With PBEsol on r²SCAN geometries, we obtain for vacancy-mediated migration of Ga in cubic AuAl2 [Fm-3m] (on Al's site, paired with a vacancy of Al) (remark: the same calculation in r2SCAN missed its lab check) a diffusion activation energy at constant vacancy concentration of 0.89 eV.